Within PBEsol, neutral antisite silver on the tin sublattice (site 2 of 2) in Au3Ag3Sn2 [P-6m2, no. 187] (24 atoms per supercell) is found to have a mean outward relaxation of the nearest neighbours around the defect of -0.042 Å and a maximum host-atom displacement Δr_max of 0.049 Å.
the CuSn4AuBi4(100) surface [C2, no. 5] (13.2 Å thick) was studied in r2SCAN, where its E_vac − EF equals 4.2 eV.
the SrCeO3(11-20) surface [P3m1, no. 156] (9.6 Å thick) was studied in MACE-MPA-0 (machine-learned potential), where its surface energy γ equals 0.8 J/m2.
Within PBE0@PBE, the alpha-quartz SiO2(0001) surface (11.0 Å thick) is found to have an ionization potential of 10.2 eV. Measurements on SiO2 (amorphous) find an ionisation energy of 9.4 eV.